{"compound": "tetragonal Na3SbS4", "space_group": "P-421c", "method": "r2SCAN", "magnetic moment [Bohr magnetons per atom]": 0.00}
{"compound": "Sn7Th10", "space_group": "#162", "method": "PBE", "calculated density [g/cm^3]": 10.00, "formation energy with respect to competing phases [meV per atom]": 22, "atomisation energy per atom [eV per atom]": 5.53, "Fermi-level density of states [per eV per atom]": 0.88}
{"compound": "NbBa2CsO5", "space_group": "#140", "system": "O self-interstitial", "method": "r2SCAN", "binding energy E_b of one inserted O atom [eV]": 0.87, "volume occupied by a single inserted O atom [Å3]": 62.1, "net spin moment change of the simulation cell after inserting one oxygen atom [μB]": 0.00}
{"compound": "cesium tetrabromopalladate", "space_group": "#139", "method": "HSE06", "calculated E_g (direct) [eV]": 2.86}
{"compound": "PtSrP", "space_group": "#198", "method": "r2SCAN", "calculated density [g/cm^3]": 7.97, "formation energy with respect to competing phases [meV per atom]": -122, "atomisation energy per atom [eV per atom]": 4.88, "Fermi-level density of states [per eV per atom]": 0.23}
{"compound": "carbon in −2%-strained Al14Ga32In2N48", "method": "HSE (32% exact exchange)", "mixing energy with respect to the strain-free binaries [meV per cation]": 72}
{"compound": "ThMg2N2", "space_group": "#164", "method": "HSE06", "calculated E_g [eV]": 0.00}
{"compound": "monoclinic AlGaO3", "space_group": "#12", "method": "r2SCAN", "calculated density [g/cm^3]": 4.88, "formation energy with respect to competing phases [meV per atom]": 5, "atomisation energy per atom [eV per atom]": 5.66}
{"compound": "Ti5Al2N3", "space_group": "#166", "method": "r2SCAN", "volume per atom [Å3/atom]": 12.3}
{"compound": "RbNbO3", "space_group": "P-1", "system": "(100) surface", "method": "r2SCAN+rVV10", "IP [eV]": 4.18}
{"compound": "GaPd5P(101) surface", "space_group": "#123", "method": "r2SCAN", "WF [eV]": 4.48}
{"compound": "CaGeN2", "space_group": "#122", "method": "HSE06", "calculated E_g [eV]": 4.03}
{"compound": "B20 osmium monosilicide", "method": "r2SCAN", "magnetic moment [Bohr magnetons per atom]": 0.00}
{"compound": "NaSrAlTeO6", "space_group": "I-4", "method": "r2SCAN", "calculated E_g [eV]": 2.40}
{"compound": "Ga5IrTi3H", "space_group": "#174", "system": "spin polarisation off", "method": "r2SCAN", "formation energy [eV per atom]": -0.44}
{"compound": "Ca3PN(100) surface", "space_group": "#62", "method": "r2SCAN+rVV10", "IP [eV]": 2.17}
{"compound": "Al4Ni3Co2", "space_group": "#162", "method": "r2SCAN", "calculated density [g/cm^3]": 6.35, "formation energy with respect to competing phases [meV per atom]": 33, "atomisation energy per atom [eV per atom]": 4.74, "Fermi-level density of states [per eV per atom]": 0.42}
{"compound": "InRh2Ce", "space_group": "#225", "method": "PBE", "formation energy [eV per atom]": -0.61}
{"compound": "TlCuSc2Se4", "space_group": "R3m", "system": "ion: Cu, by: vacancy, directions: 1", "method": "r2SCAN (on a learned potential's structures, which DFT didn't relax again where its forces were small, with any size correction from that potential's own relaxations)", "Cu migration energy E_m (vacancy mechanism) [eV]": 0.32}
{"compound": "150 nm thick Ga15In21N36 with a doping level of 1E17/cm³ and containing Li-O centers", "method": "VASP (PBE+U)", "trap level above the valence band edge [eV]": 0.7006, "log10(τ_SRH) [s]": -9.63, "open-circuit photovoltage [V]": 0.889}
{"compound": "TlPd3", "space_group": "#139", "method": "r2SCAN", "volume per atom [Å3/atom]": 16.6}
{"compound": "NbSiS(011) surface", "space_group": "#71", "method": "PBE", "γ_surf [J/m^2]": 1.02}
{"compound": "Bi2Pb2Ca3O12(0001) surface", "space_group": "#148", "method": "G0W0@r2SCAN, with the vacuum from r2SCAN", "E_vac − E_VBM at the G0W0 level [eV]": 8.68, "G0W0 electron affinity [eV]": 5.76}
{"compound": "TcAcGe(001) surface", "space_group": "#129", "method": "r2SCAN+rVV10", "γ_surf [J/m^2]": 0.51}